PtAg3 (space group R-3m, No. 166), (11-20) surface plane, 5.6 Å thick layer | MACE-MPA-0 (machine-learned potential) | γ_surf 1.09 J/m²
trigonal Li2ZrF6, (10-11) surface plane, 12.6 Å thick layer | SOGGA (remark: doubtful: it includes the strain energy of another functional's geometry) | γ_surf 0.37 J/m²
Nb4CoAs (space group P4/mcc, No. 124), (1 0 1) surface plane, 3.9 Å thick layer | HSE06 (remark: doubtful: it includes the strain energy of another functional's geometry) | γ_surf 2.13 J/m²
La2PdGa (space group P4/mmm), (110) surface, 12.9 Å film | r²SCAN | γ_surf 0.84 J/m²
ordered PbS0.2Se0.4Te0.4 (space group I4mm, No. 107), (1 1 0) surface plane, 8.8 Å thick layer | PET-OMat-S (machine-learned potential) | γ_surf 0.17 J/m²
Sr2ZnAl3 (space group Cm, No. 8), (0 1 0) surface plane, 4.7 Å thick layer | PBEsol | γ_surf 0.90 J/m²
BaCu2Sb2Se6 (space group P-1), (010) surface, 6.8 Å film | HSE06 | γ_surf 0.06 J/m²
Ag2GaBS4 (space group I-4, No. 82), (1 0 0) surface plane, 13.7 Å thick layer | PET-MAD-S 1.6 (machine-learned potential) | γ_surf 0.69 J/m²
Sr2Pd4P3 (space group I-4m2, No. 119), (1 0 0) surface plane, 8.4 Å thick layer | HSE06 (remark: doubtful: it includes the strain energy of another functional's geometry) | γ_surf 1.10 J/m²
CoPt3Ni2 (space group C2/m), (100) surface, 12.9 Å film | rev-vdW-DF2 (remark: doubtful: it includes the strain energy of another functional's geometry) | γ_surf 1.94 J/m²
NbWPd2Si2 (space group P21/m, No. 11), (0 1 0) surface plane, 7.4 Å thick layer | TM (remark: doubtful: it includes the strain energy of another functional's geometry) | γ_surf 2.67 J/m²
Sr2AlO4 (space group I4/mmm, No. 139), (0 0 1) surface plane, 6.2 Å thick layer | r²SCAN | γ_surf 0.67 J/m²
ZrCd (space group P4/nmm), (100) surface, 9.2 Å film | HSE06 (remark: doubtful: it includes the strain energy of another functional's geometry) | γ_surf 1.48 J/m²
Ca2MgIn6 (space group P-3m1, No. 164), (10-10) surface plane, 11.1 Å thick layer | rev-vdW-DF2 (remark: doubtful: it includes the strain energy of another functional's geometry) | γ_surf 0.61 J/m²
Zr5Ti4Ir4 (space group I4/m, No. 87), (1 1 0) surface plane, 7.5 Å thick layer | LDA (remark: doubtful: it includes the strain energy of another functional's geometry) | γ_surf 2.63 J/m²
YInSnBr6 (space group P312, No. 149), (11-20) surface plane, 14.8 Å thick layer | r²SCAN | γ_surf 0.17 J/m²